* the reaction CH3C(C)CHC(C)CH2* + O* → CH3C(C)CHC(C)CH* + OH* on Ru(0001): rev-vdW-DF2 dTS(C-H), breaking bond 1.56 Å, H-O separation at the saddle point for the nascent bond 1.17 Å, magnitude of the TS imaginary frequency with the slab atoms held fixed 1293 1/cm, net QTAIM charge on the adsorbate in the transition state -1.85 e, E_ZPE(TS) − E_ZPE(IS) -0.16 eV